Calculations on Ti2NbMo (Cmcm) with r2SCAN yield an interband imaginary permittivity ε″ at 0.5 eV of 103, an interband imaginary permittivity ε″ at 0.75 eV of 60, an interband imaginary permittivity ε″ at 1 eV of 49, an interband imaginary permittivity ε″ at 1.25 eV of 44, an interband imaginary permittivity ε″ at 1.5 eV of 31 and an interband imaginary permittivity ε″ at 2 eV of 20.